compound & symmetry & theory & bulk elastic modulus [GPa] & experiment \\
\hline
Ca3CuFe2O7 & Pmc2_1 & r2SCAN+U & 133 & - \\
FeSiW & Pnma & r2SCAN & 229 & - \\
Co2Fe6O20P3V & C2 & r2SCAN+U & 144 & - \\
AsBaFMg & R-3m & r2SCAN+rVV10 & 54 & - \\
Fe2Se3 & Imm2 & r2SCAN & 24 & - \\
N2SnSr & R-3m & r2SCAN+rVV10 & 146 & - \\
AgHg2InTe4 & I-4 & r2SCAN+rVV10 & 44 & - \\
O9Sb2Sr4 & P321 & r2SCAN & 83 & - \\
GaPO4 & Cmcm & r2SCAN & 75 & - \\
HfS4Sr2 & Pbam & r2SCAN+rVV10 & 60 & - \\
GeMg2P4Sn & I-4 & r2SCAN & 67 & - \\
C9Mo6Re2W & P-62m & r2SCAN & 388 & - \\
GaNi & P2_13 & r2SCAN & 165 & - \\
CoNSr & Cmcm & r2SCAN & 66 & - \\
AgAlS4Si & I-4 & r2SCAN & 44 & - \\
(ClO2F)(ClO3F) & P212121 & r2SCAN+rVV10 & 10 & - \\
B2 SbTh & - & r2SCAN & 83 & bulk modulus = 99 GPa (8-coordinate, high-pressure phase) \\
N3Ti4Zn & P6_3/mmc & r2SCAN & 201 & - \\
cubic HfO2 & Fm-3m & r2SCAN & 271 & HfO2 (PbCl2 type, Pnma): bulk modulus = 340 GPa \\
Fe3(PO4)(OH)6·3H2O & C2/m & r2SCAN+U+rVV10 & 69 & - \\
FeLiMgNiO4 & I-4m2 & r2SCAN+U & 171 & - \\
B2CoO4 & P1 & r2SCAN+U & 179 & - \\
AlC2Cr2Ti & P6_3/mmc & r2SCAN & 167 & - \\
ferroelectric LiTaO3 & R3c & r2SCAN & 134 & bulk modulus = 126.36 GPa (trigonal, 298 K, adiabatic, Hill average of single-crystal elastic constants) \\
HfZrCo4Si2 & P4/mmm & r2SCAN & 198 & - \\
HPd6Tl2 & P4/mmm & r2SCAN & 148 & - \\
Ca9La3N18Ni3TaTi5 & Fmm2 & r2SCAN & 123 & - \\
CdSb2Sn & I-42d & r2SCAN+rVV10 & 45 & - \\
YFeCo4 & F-43m & r2SCAN & 148 & - \\
GeO6V2 & P4_2/mnm & r2SCAN & 261 & - \\
Co2Pd2Zn3 & I4/mmm & r2SCAN & 160 & - \\
CrGe4V3 & R3 & r2SCAN & 123 & - \\